ordered TaMo1.5W1.5 [Pmmn], superlattice with 2/2 periodicity by PBEsol → K0 279 GPa
SnGeS4 [P2221], 2 + 2 superlattice by MACE-MPA-0 (machine-learned potential) → K0 18 GPa
AuPd3NiFe [Pmma], superlattice with 2/2 periodicity by PET-OMat-S (machine-learned potential) → K0 145 GPa
AuAg [Pmma], superlattice with 1/1 periodicity by SevenNet-l3i5 (machine-learned potential) → K0 112 GPa
PtV2Nb2 [P2/m], superlattice with 1/1 periodicity by PET-MAD-S 1.6 (machine-learned potential) → K0 168 GPa
AlNiCoTa [R-3m], superlattice with 2/2 periodicity by PET-OMat-S (machine-learned potential) → K0 195 GPa
Ta4FeCo [I422] by EAM (force field) → K0 156 GPa
Zr2CN [P4/mmm], superlattice with 1/1 periodicity by PBEsol → K0 254 GPa